First-principles data

## GaN (gallium nitride), vacant N lattice site, N_defect = 1e20 cm^-3, charge state +3, free-carrier scattering omitted
r2SCAN + T-matrix and Boltzmann transport results
remark: this method missed its lab check on dopants that give free carriers; the defect's scattering is probably a little low; a lower structure may have been missed; this charge state may not be the stable one
κ_L (⊥ c, 300 K): 94.5 W m-1 K-1
κ_ph(300 K) along c: 91.7 W m-1 K-1

## Li2PtSb (F-43m), r2SCAN structure
LAK + Boltzmann transport with a constant mean free path results
remark: the same calculation in r2SCAN missed its lab check
ordinary Hall coefficient R_0 in the weak-field limit at 295 K (negative for electron-like carriers): 2.57 ×10⁻¹⁰ m³/C

## Te substituting for S in free-standing monolayer 1T-SnS₂
HSE06 results
remark: such sites, shapes and spins missed their lab check
total magnetic moment (spin only) in charge state +2: 0.0 μ_B
nearest-neighbor distance of the Te atom (to S) in the +2 charge state: 2.46 Å
Bader charge on Te (q = +2): 0.08 e
total magnetic moment (spin only) in charge state +1: 1 μ_B
nearest-neighbor distance of the Te atom (to Sn) in the +1 charge state: 2.92 Å
Bader charge on Te (q = +1): -0.20 e

## Ti(cyclo[CCHCHCHCH])Cl3 adsorbed on Si/Ti-terminated Ti5Si3(0001)
rev-vdW-DF2 results
remark: this method missed its lab check; a bond is so stretched that an adsorbate may be little more than its pieces; the program warned about an electronic state
formation energy ΔE_f with respect to solid titanium and gaseous CH₄, HCl and H₂: -2.40 eV

## gas-phase dissociative ionization e⁻ + Ni(OH)(acac) → Ni(acac)⁺ + OH + 2 e⁻, acac: acetylacetonato
PBE0-D3(BJ)//ωB97X-D3(BJ) results
remark: not checked against measurements
0 K thermochemical limit for the reaction: 10.65 eV

## wurtzite CoO(0001) with 5.7 bridging OH per nm² (a model of cobalt's native oxide) versus amorphous SiO2 with 4.1 OH per nm², initial uptake of bis(cyclopentadienyl)ruthenium with no inhibitor, gas-phase precursor at a pressure of 10 Pa
transition-state theory on r2SCAN+rVV10 (no better than guessing on published processes) results
remark: this method missed its lab check on sticking probabilities; first steps on ideal surfaces, not a film's selectivity; one patch of a glass that a learned potential made; the slab has a lower form; this approach missed its lab check on selectivity; uptake on oxidised Co is rough
log10(rate on oxidised Co / rate on SiO₂) at 150 °C: 11.3
log10(rate on oxidised Co / rate on SiO₂) at 250 °C: 9.0
log10(rate on oxidised Co / rate on SiO₂) at 350 °C: 7.4

## co-substituted layered hexagonal GaN (no buckling allowed) with Zn at a cation fraction of 8.33% and O at an anion fraction of 8.33%, unstressed, disorder represented by a single Ga₄₄Zn₄N₄₄O₄ quasirandom cell
LDA results
remark: the same calculation in HSE06 missed its lab check
calculated band gap E_g (counting any defect levels): 1.6 eV

## SrTiO₃ (perovskite), (110) film clamped to the lattice of LaNiO3, space group Imm2, pseudocubic axes a ≤ b, single domain at 0 K and fixed strain
PBEsol results
remark: the same calculation in r2SCAN+rVV10 missed its lab check; functionals disagree on whether it's polar; seems to include a switch that may be irreversible; the cell is polar, so this may be a frozen ferroelectric's response; omits the quantum motion that keeps real SrTiO3 non-polar
secant permittivity along the film normal between ±1 MV/cm: 270
out-of-plane induced polarization at 1 MV/cm (stiffer sense): 11.40 μC cm⁻²
stored energy density at an out-of-plane field of 1 MV/cm in the stiffer direction: 4.58 J/cm³

## W (Im-3m), P trapped at a vacancy, vacancies in equilibrium, under 1 bar each of PH3 and H2, if no compound forms
PBEsol on rescaled r2SCAN geometries results
remark: not checked against measurements
log10 of the phosphorus solubility (atoms per host atom) at 100 °C: -9.7
log10 of the phosphorus solubility (atoms per host atom) at 400 °C: -4.6
log10 of the phosphorus solubility (atoms per host atom) at 800 °C: -2.1

## gas-phase dissociative ionization e⁻ + W(vinyl)Cl5 → W(vinyl)Cl4 + Cl⁺ + 2 e⁻
r2SCAN-D4//ωB97X-D3(BJ) results
remark: not checked against measurements
0 K thermochemical limit for the reaction: 15.19 eV

## the aqueous conversion of [TiO(C7H3NO4)(H2O)3] (pentagonal bipyramidal, singlet, ligand bound by 2 carboxyl O and 1 ring N) to [Ti(C7H3NO4)(OH)2] (trigonal bipyramidal, singlet, ligand bound by 2 carboxyl O and 1 ring N), balanced by liquid water; ligand, in any protonation state: dipicolinate
r2SCAN-D4/SMD//B3LYP-D4 with no outer waters results
remark: not checked against measurements
standard Gibbs energy change at 25 °C: -0.3 kJ/mol

## monoclinic hafnium oxide (P2₁/c), point defect Tiᵢ, charge +1, spin 1/2, about Ci symmetry, nucleus: Ti with 6 O at 2.02 to 2.52 Å and 2 Hf at 2.51 Å, part of the defect and with the most spin
DD-PBE0 on HSE06 geometries results
remark: not checked against measurements
C_Q(⁴⁷Ti): 90.4 MHz

## bare ruthenium(0001), reaction Hf(NMe2)4 → Hf(NMe2)3* + NMe2* (Hf(NMe2)4 = tetrakis(dimethylamido)hafnium) at a full inhibitor layer of butylphosphonic acid (bound by BuPO3H2 → PC4H10O3* + ½ H2; 5.7 per nm²), less one molecule per cell,, supercell area of 1.57 nm²
r2SCAN+rVV10 results
remark: not checked against measurements; a surface atom is drawn up, over an unknown barrier; from a constrained structure, not a true saddle; the reference layer relaxed to a lower form
apparent activation energy relative to the separated reactants: 5.82 eV
energy barrier with respect to the adsorbed state: 6.45 eV
transition-state energy difference between the inhibited and uninhibited surfaces (inhibited − uninhibited, each at its best site): 9.01 eV

## cubic zinc-blende Al₀.₇₅Sc₀.₂₅N with 25% of the cations substituted by Ga, unstressed, disorder represented by a single Al₂₄Sc₁₂Ga₁₂N₄₈ quasirandom cell
r2SCAN+rVV10 results
remark: not checked against measurements
energy relative to the wurtzite-type (B4) structure: 84.2 meV per formula unit

## gas-phase reaction Mo(NEtMe)4 → MoH(NEtMe)3 + MeN=CHMe
transition-state theory on ωB97M(2)//PBE0-D3(BJ) results
remark: not checked against measurements; the saddle lies below the separated products; a ground state's spin is unsure; the products need a change of spin
log10[k∞(200 °C)/s⁻¹]: 1.8
log10[k∞(300 °C)/s⁻¹]: 3.9
log10[k∞(400 °C)/s⁻¹]: 5.3

## wurtzite-structure GaN containing 4.17 at.% calcium and 2.08 at.% tantalum relative to total cations, σ = 0, monodomain, single SQS configuration, Ga₄₅Ca₂TaN₄₈
PBEsol results
remark: not checked against measurements
C11: 316 GPa
C12: 125 GPa
C13: 99 GPa
C33: 336 GPa
C44: 83 GPa

## the reaction CH2OH* → CH2* + OH* on Ni(111)
rev-vdW-DF2 results
remark: not checked against measurements
reaction energy relative to isolated adsorbed species, without coadsorbate interactions: -0.72 eV

## the transition state of the gas-phase ligand exchange Pt(MeCp)(CH3)3 + BH3 → PtH(MeCp)(CH3)2 + BH2CH3, singlet path
ωB97X-D3(BJ) results
imaginary frequency ν‡ (absolute value): 203 cm⁻¹
r(H–B) for the extra bond linking the two reactants: 1.59 Å
Mayer bond order (MBO) of the additional H–B bond linking the reactants: 0.21
total Hirshfeld charge of the reactant 1 fragment: 0.18 e

## NiSi2 (Fm-3m), randomly placed C atoms on Si sites, 2.9 per 100 lattice sites, or 4% of the Si sites
LDA on PBEsol geometries results
DOS at E_F: 0.28 states/(eV atom)

## gaseous Cu(OMe)2, name: dimethoxocopper
binary-encounter-Bethe (BEB) theory on Hartree-Fock orbitals with an ωB97M-V threshold results
remark: not checked against measurements; its ionization threshold is unsure; Hartree-Fock's electronic state may differ from DFT's
maximum total electron-impact ionization cross section: 11.5 Å²
electron energy at the peak of the ionisation cross section: 90 eV

## a-InGaZnO (In:Ga:Zn = 4:1:1), O atom (bonded to 2 In, 1 Ga and 1 Zn; to 2 In and 1 Ga without the defect; 2.80 Å from the defect) at interstitial H (charge -1; as H on metal; nearest metals Zn at 1.8 Å, In at 1.8 Å, In at 2.8 Å, Ga at 2.9 Å and In at 3.0 Å)
LAK on r2SCAN geometries results
remark: such values missed their lab check; a learned potential made the glass; usually not the lowest form at this charge
NQCC C_Q for ¹⁷O: -3.67 MHz

## La on Pt's site in free-standing monolayer 1T-PtSe2
r2SCAN+rVV10 results
remark: not checked against measurements
formation energy when neutral (from double-hcp La and fcc Pt): -2.82 eV

## clean Cu(111) vs. SiOCH modelled as methylated a-SiO₂ with 2.8 Si-CH₃/nm² and 1.4 OH/nm², initial uptake of bis(cyclopentadienyl)ruthenium after the inhibitor butanethiol (100 Pa; a layer with a one-molecule gap in each cell wherever it stays), gas-phase precursor at a pressure of 10 Pa
transition-state theory on optB88-vdW//r2SCAN+rVV10 (no better than guessing on published processes) results
remark: r2SCAN+rVV10 missed its lab check on sticking probabilities; first steps on ideal surfaces, not a film's selectivity; one patch of a glass that a learned potential made; the slab may have a lower form; this approach missed its lab check on selectivity; uptake on Cu(111) is rough; uptake on SiOCH may be too low
log10 of the Cu(111)/SiOCH uptake rate ratio at 150 °C: -7.9
log10 of the Cu(111)/SiOCH uptake rate ratio at 250 °C: -7.2

## tetragonal Ba1 Os2 P2 (I4/mmm), cell and coordinates from the r²SCAN meta-GGA
PBEsol + Boltzmann transport with a constant mean free path results
remark: the same calculation in r2SCAN missed its lab check; so anisotropic that a polycrystal's value can lie far from the mean
ordinary Hall coefficient R_0 at 295 K in a weak field parallel to a (negative for electron-like carriers): 3.71 ×10⁻¹⁰ m³/C
R_H (ordinary, B → 0, B ∥ c, T = 295 K, negative if electron-like): -0.024 ×10⁻¹⁰ m³/C
ordinary Hall coefficient R_0 in the weak-field limit at 295 K, averaged over directions (negative for electron-like carriers): 2.47 ×10⁻¹⁰ m³/C